formula; space group; method; result
Sr5Ca2Sn3N2; Cmmm; r²SCAN; "EFG V_zz (Ca) -6.24 ×10²¹ V/m²; asymmetry parameter of the electric field gradient at Ca 0.30; magnitude of C_Q(Ca) 6.15 MHz; highest Ca NQR frequency 1.31 MHz; EFG V_zz (N) 0.69 ×10²¹ V/m²; asymmetry parameter of the electric field gradient at N 0.45"
Ti8GaSi2 (titanium gallium silicide); C2/m; r²SCAN; "EFG V_zz (Ga) -5.22 ×10²¹ V/m²; asymmetry parameter of the electric field gradient at Ga 0.58; magnitude of C_Q(Ga) 21.6 MHz; highest Ga NQR frequency 11.4 MHz; EFG V_zz (Si) 2.09 ×10²¹ V/m²; asymmetry parameter of the electric field gradient at Si 0.54"
Y4AlSe2S; P2/m; r²SCAN; "EFG V_zz (Al) 2.75 ×10²¹ V/m²; asymmetry parameter of the electric field gradient at Al 0.03; magnitude of C_Q(Al) 9.74 MHz; highest Al NQR frequency 2.92 MHz; EFG V_zz (S) 1.56 ×10²¹ V/m²; asymmetry parameter of the electric field gradient at S 0.68"
RaVOF4; Fdd2; r2SCAN+U; "EFG V_zz (Ra) 10.2 ×10²¹ V/m²; asymmetry parameter of the electric field gradient at Ra 0.28; EFG V_zz (V) 5.86 ×10²¹ V/m²; asymmetry parameter of the electric field gradient at V 0.49; magnitude of C_Q(V) 7.36 MHz; highest V NQR frequency 1.54 MHz"